First-principles data

DFT-r2SCAN gives monoclinic SrTi(PO<sub>4</sub>)<sub>2</sub> [No. 15] (evaluated at temperature T = 600 K) a κ<sub>L</sub> along a of 1.3 W/(m·K), a κ<sub>L</sub> along b of 2.1 W/(m·K) and a κ<sub>lat</sub> (c axis) of 1.7 W/(m·K). DFT-r2SCAN gives monoclinic SrCuP<sub>2</sub>O<sub>7</sub> [No. 14] (evaluated at temperature T = 300 K) a κ<sub>L</sub> along a of 2.0 W/(m·K), a κ<sub>L</sub> along b of 2.6 W/(m·K) and a κ<sub>lat</sub> (c axis) of 2.6 W/(m·K). r²SCAN+U gives Mg2FeRuO6 [R3] (at 600 K) a κ<sub>L</sub> along a of 5.2 W/(m·K), a κ<sub>L</sub> along b of 5.2 W/(m·K) and a κ<sub>lat</sub> (c axis) of 5.2 W/(m·K). DFT-r2SCAN predicts that monoclinic SrMg<sub>3</sub>Si<sub>2</sub> [No. 12] (evaluated at temperature T = 600 K) (remark: metallic, and in good metals electrons carry most of the heat; the lattice part leaves out scattering by electrons, so may be too high) has a κ<sub>L</sub> along a of 1.2 W/(m·K), a κ<sub>L</sub> along b of 1.4 W/(m·K) and a κ<sub>lat</sub> (c axis) of 1.1 W/(m·K).